crystal, space group, system, method, remark, result
InGaZnO4, P2/m, "Si on Ga's site next to a vacancy of Zn, Ga and Zn ordered in rows, charge -1, C1 symmetry, local vibrational mode: the highest of 4, mainly a stretch of O-Si", DFT (r2SCAN), "its lab check passed, but had no case like this", isotopic shift Δν in the harmonic approximation (³⁰Si relative to ²⁸Si at the Si atom of the defect) -12.1 cm-1; harmonic isotopic shift on replacing ¹⁶O with ¹⁸O at a site 1.62 Å from the defect's Si -28.5 cm-1
non-crystalline SiO₂ carrying 4.1 OH per nm² of surface, -, "C atom (bonded to 3 H and N; one of 8 alike) of intact adsorbed Zr(NMe2)4, θ = 0.69 nm⁻²", r2SCAN+rVV10, "one small patch, and a learned potential made the glass; the surface is metastable, as it has a lower form; at best metastable, as a reacted form is lower", C-H bond length (min) 1.09 Å; C-H bond length (max) 1.10 Å; d_C-N 1.47 Å; height relative to the topmost heavy atom of the surface before adsorption 1.1 Å